Calculated properties

| crystal | symmetry | functional | result |
|---|---|---|---|
| LaRhIn | P-62m | r2SCAN meta-GGA | In 5s orbital occupancy per atom 1.1; normalized first moment of the occupied In 5s projected density of states about E_F -5.67 eV; In 5p orbital occupancy per atom 1.9; normalized first moment of the occupied In 5p projected density of states about E_F -2.35 eV |
| trigonal CaIn₂Ge₂ | P3̄m1, no. 164 | r2SCAN meta-GGA | In 5s orbital occupancy per atom 1.0; normalized first moment of the occupied In 5s projected density of states about E_F -6.41 eV; In 5p orbital occupancy per atom 1.8; normalized first moment of the occupied In 5p projected density of states about E_F -4.49 eV; Ge 4s orbital occupancy per atom 1.4; normalized first moment of the occupied Ge 4s projected density of states about E_F -8.57 eV |
| orthorhombic Mg₃RhSn₂ | Immm, no. 71 | r2SCAN meta-GGA | Rh 4d orbital occupancy per atom 8.7; normalized first moment of the occupied Rh 4d projected density of states about E_F -2.21 eV; Sn 5s orbital occupancy per atom 1.7; normalized first moment of the occupied Sn 5s projected density of states about E_F -7.53 eV; Sn 5p orbital occupancy per atom 3.7; normalized first moment of the occupied Sn 5p projected density of states about E_F -2.57 eV |
| monoclinic Y₂Bi₂O₇ | P2₁, no. 4 | r2SCAN meta-GGA | Y 4d orbital occupancy per atom 1.1; occupied Y 4d band center relative to the valence band maximum -2.71 eV; Bi 6s orbital occupancy per atom 1.4; occupied Bi 6s band center relative to the valence band maximum -8.62 eV; Bi 6p orbital occupancy per atom 1.2; occupied Bi 6p band center relative to the valence band maximum -3.99 eV |
| Tl4SeClF | P21/m | r2SCAN+rVV10 | Cl 3p orbital occupancy per atom 5.5; occupied Cl 3p band center relative to the valence band maximum -2.89 eV; F 2p orbital occupancy per atom 5.6; occupied F 2p band center relative to the valence band maximum -4.87 eV |
| CsPaI6 | R-3m | r2SCAN+rVV10 | Cs 5p orbital occupancy per atom 6.0; occupied Cs 5p band center relative to the valence band maximum -8.00 eV; Pa 6d orbital occupancy per atom 2.8; Pa 5f orbital occupancy per atom 1.7; occupied Pa 5f band center relative to the valence band maximum -1.28 eV; I 5p orbital occupancy per atom 5.2 |
| monoclinic Zr₂Co₂Si | C2/c, no. 15 | r2SCAN meta-GGA | Zr 4d orbital occupancy per atom 3.1; normalized first moment of the occupied Zr 4d projected density of states about E_F -2.26 eV; Co 3d orbital occupancy per atom 7.9; normalized first moment of the occupied Co 3d projected density of states about E_F -1.89 eV; Si 3p orbital occupancy per atom 3.1; normalized first moment of the occupied Si 3p projected density of states about E_F -3.71 eV |
| tetragonal Pd₄CuGaP | P4/mmm, no. 123 | r2SCAN meta-GGA | Pd 4d orbital occupancy per atom 9.2; normalized first moment of the occupied Pd 4d projected density of states about E_F -3.83 eV; Cu 3d orbital occupancy per atom 9.7; normalized first moment of the occupied Cu 3d projected density of states about E_F -3.11 eV; Ga 4s orbital occupancy per atom 1.2; normalized first moment of the occupied Ga 4s projected density of states about E_F -7.34 eV |
| La4SBr5 | C2/m | r2SCAN+rVV10 | La 5d orbital occupancy per atom 2.1; normalized first moment of the occupied La 5d projected density of states about E_F -3.15 eV; La 4f orbital occupancy per atom 0.2; normalized first moment of the occupied La 4f projected density of states about E_F -2.75 eV; S 3p orbital occupancy per atom 4.2; normalized first moment of the occupied S 3p projected density of states about E_F -4.98 eV |
| orthorhombic Y₂RhIrZn | Imm2, no. 44 | r2SCAN meta-GGA | Y 4d orbital occupancy per atom 2.0; normalized first moment of the occupied Y 4d projected density of states about E_F -2.55 eV; Rh 4d orbital occupancy per atom 8.5; normalized first moment of the occupied Rh 4d projected density of states about E_F -2.38 eV; Ir 5d orbital occupancy per atom 8.2; normalized first moment of the occupied Ir 5d projected density of states about E_F -2.54 eV |
| LaCuP | P-6m2 | r2SCAN meta-GGA | La 5d orbital occupancy per atom 2.3; normalized first moment of the occupied La 5d projected density of states about E_F -2.68 eV; La 4f orbital occupancy per atom 0.2; normalized first moment of the occupied La 4f projected density of states about E_F -2.43 eV; Cu 3d orbital occupancy per atom 9.7; normalized first moment of the occupied Cu 3d projected density of states about E_F -3.76 eV |
| triclinic Ni₃Pd₂Pt₆ | P1̄, no. 2 | r2SCAN meta-GGA | Ni 3d orbital occupancy per atom 8.7; normalized first moment of the occupied Ni 3d projected density of states about E_F -2.26 eV; Pd 4d orbital occupancy per atom 9.3; normalized first moment of the occupied Pd 4d projected density of states about E_F -3.05 eV; Pt 5d orbital occupancy per atom 9.0; normalized first moment of the occupied Pt 5d projected density of states about E_F -3.46 eV |